Calculations on Ge substituting for O (site 2 of 3) in Al4CO4 (Cmc21) (1 in 16) with r²SCAN+D3(BJ)-ATM yield a calculated widest gap near the Fermi level of 1.114 eV and a calculated gap between filled and empty levels of 0.047 eV.
Calculations on v(Nb)^× (next to 14 Nb) in Nb5In (#123) (In-rich limit, 24-atom supercell) with PBEsol yield a defect formation energy of 4.04 eV.
Calculations on Pt substituting for Co in CaRuCoSi2 (I-4m2) (1 in 5) with r2SCAN yield a substitution energy of -1.59 eV.
With GAM, we obtain for Rb2P2MnS6 (P21/c) (remark: doubtful: it includes the strain energy of another functional's geometry) an energy of formation of -0.79 eV per atom.
With PBEsol, we obtain for v(W)^× in InGaWO6 (#113) (36-atom supercell, elemental reference states) a defect formation energy of 17.92 eV.
Calculations on the (110) surface of LaAgZn2 (Fm-3m) (12.1 Å film) with SevenNet-l3i5 (machine-learned potential) yield a surface energy of 0.50 J/m².
Calculations on v(Te)^× (next to 3 Ba, 2 Ca and 1 Sn) in Ba2CaSnTe4 (#10) (32-atom supercell, elemental reference states) with HSE06 (remark: doubtful: it includes the strain energy of another functional's geometry) yield a defect formation energy of 3.80 eV.
With r2SCAN, we obtain for Sr(La) in LaCo4B4 (#86) (on 1 of 4 sublattice sites) a density of states within about 0.4 eV of the Fermi level of 0.495 states/eV per atom.
With r2SCAN, we obtain for Ru(Co) in CoPd2Al3 (#123) (on 1 of 4 sublattice sites) a lattice constant a of 2.930 Å, a lattice constant c of 9.391 Å, a mean distance from the doped site to its 8 nearest neighbours of 2.526 Å and a change in volume per atom of 1.037 %.
Calculations on the (10-10) face of Ca2RhZn3 (#194) (9.2 Å thick) with PBEsol yield a work function of 2.68 eV.
With r²SCAN+D3(BJ), we obtain for a 2D sheet of MgPb2I6 (#12) (number of layers: 3) a cleavage energy of 0.18 J/m².
With PBEsol, we obtain for BaSrCaLaTe4 (#10) a volume of 34.9 Å³ per atom.
With optB88-vdW, we obtain for the (11-20) face of La2Pt2SbP (#156) (4.4 Å thick) a calculated band gap of 0.28 eV.
Calculations on the (110) face of Ir3CuAl4 (#123) (4.2 Å thick) with r2SCAN yield a mean distance to the nearest neighbour of 2.547 Å, a distance between the film's outermost nuclei of 2.172 Å and a shortest distance between two atoms of 2.507 Å.
Calculations on SnSO5 (#15) with r2SCAN yield a lattice constant a of 6.987 Å, a lattice constant b of 8.264 Å, a lattice constant c of 7.098 Å, a density of 4.155 g/cm³, a mean distance to the nearest neighbour of 1.601 Å and a β of the conventional cell of 115.8 °.
With PBEsol, we obtain for the (11-20) face of GdZnPO (#166) (9.7 Å thick) an ionization potential of 4.06 eV.
Calculations on the (110) face of Ba2LuWO6 (#225) (5.9 Å thick) with r2SCAN yield a density of states within about 0.2 eV of the Fermi level of 0.341 states/eV per atom.
With r2SCAN, we obtain for Mn(Si) in α-diplatinum silicide (on 1 of 8 sublattice sites) a mean distance from the doped site to its 8 nearest neighbours of 2.549 Å.
With r2SCAN, we obtain for the (100) face of W2IrRh (#139) (5.8 Å thick) a surface energy of 3.57 J/m².
Calculations on Si(Te)^× in Sc5Si2Te (#69) (periodic cell with 32 atoms) with PBEsol yield a density of states within about 0.4 eV of the Fermi level of 1.253 states/eV per atom.
With SG4, we obtain for a 2D sheet of NbW4S8Se2 (#8) (1L) a density of states within about 0.2 eV of the Fermi level of 0.259 states/eV per atom.
Calculations on the (11-20) face of FrLuS2 (#194) (6.0 Å thick) with PBEsol yield a calculated smallest direct gap of 1.747 eV.
With LDA, we obtain for a neutral La vacancy in Mg5LaAg4 (P4/mmm) (40-atom cell, from the pure elements) (remark: doubtful: it includes the strain energy of another functional's geometry) a defect formation energy of 1.37 eV.
With r2SCAN, we obtain for the (10-10) face of Zr3IrRh2Zn3 (#189) (6.3 Å thick) a mean distance to the nearest neighbour of 2.610 Å, a distance between the film's outermost nuclei of 4.492 Å and a shortest distance between two atoms of 2.544 Å.
With HSE06, we obtain for a (010) thin film of BeZnS2 (thickness ≈ 7 Å, indexed as {110} in the underlying cubic cell, Te substituted for the outermost S) a calculated smallest direct gap of 2.932 eV.
Calculations on Sr3PbGe2Se8 (C2) with PET-OMAD-S (machine-learned potential) yield a volume of 27.9 Å³ per atom.
Calculations on the (110) face of dicobalt carbide (Co2C) (#58) (12.2 Å thick) with PBEsol yield a surface energy of 2.56 J/m².
With EAM (force field), we obtain for the (001) face of Fe6Pt5Ni (#71) (5.6 Å thick) a surface energy of 2.69 J/m².
With HISS, we obtain for the (11-20) face of CuGePS (#160) (5.6 Å thick) an ionization potential of 5.98 eV.
With r2SCAN, we obtain for Zr2Ti5N7 (#166) a lattice constant a of 3.069 Å and a lattice constant c of 52.62 Å.
Calculations on trigonal Na3InCl6 with HSE06 yield a calculated band gap of 5.36 eV.
With HISS, we obtain for Ir14PtAl3 (#6) (far configuration) (remark: doubtful: it includes the strain energy of another functional's geometry) an interaction energy of the pair (negative for attraction) of 0.136 eV.